Calculated properties

r²SCAN+rVV10 predicts that BiInS2 (space group R-3m) has a bulk modulus B of 42 GPa.
DFT (r2SCAN) predicts that β-NaGaO2 has a density of 3.95 g/cm^3, a ΔE vs. competing phases of -118 meV atom⁻¹ and a cohesive energy per atom of 4.46 eV/atom. In the lab, NaGaO2 (Pna21) shows a density of 3.91 g/cm³ (β-NaFeO2 type).
DFT (PBEsol) predicts that BaAg3Al5 (space group Cmcm) has an enthalpy of formation of -0.20 eV/atom.
DFT (r2SCAN) gives Ca3Rh2Bi3 (space group Cmcm, #63) a ratio of the second-largest to the largest principal plasma energy of 0.60, a solar absorption efficiency of a flat surface of 53 %, a T_vis (daylight, 10 nm thick film) of 38 %, a plasmonic figure of merit −ε′/ε″ at 633 nm of 0.00, a reflectance at 633 nm of 47 % and a difference in reflectivity between polarization directions at a wavelength of 633 nm of 9 points.
HSE06+D3 predicts that RbNaTe (space group P4/nmm, #129) has a computed minimum direct band gap of 3.08 eV, a density of 3.81 g/cm^3 and a ΔE vs. competing phases of -48 meV atom⁻¹.
DFT (r2SCAN) predicts that NaAsTeO6 (space group P-31c, #163) has a net magnetization of 0.00 μ_B/atom.
DFT (r2SCAN) gives Ba2CuOsO6 (space group I4/mmm, #139) an elastic shear modulus of 50 GPa and a modulus of elasticity of 133 GPa.
DFT (r2SCAN) gives the (11-20) surface of Y2Mg3Zn3 (space group R3m) an E_surf of 1.12 J m-2.